Simulation summary

Compound	Theory	Result
BaF2(110) with an IrAs3(110) overlayer	r2SCAN+rVV10 with HSE06 band edges	valence offset (film less substrate) 5.95 eV; conduction offset (film less substrate) -2.16 eV
HfC/c-BN(001) Schottky contact	DFT-r2SCAN	interface energy 4.74 J/m²
cubic ZrO2(111) with a V2O5(001) overlayer	r2SCAN+rVV10 with HSE06 band edges	valence offset (film less substrate) -1.76 eV; conduction offset (film less substrate) -3.93 eV
Ba2ZnO3(001) with a RbMnF3(100) overlayer	r2SCAN+rVV10 with HSE06 band edges	valence offset (film less substrate) -0.26 eV; conduction offset (film less substrate) 0.76 eV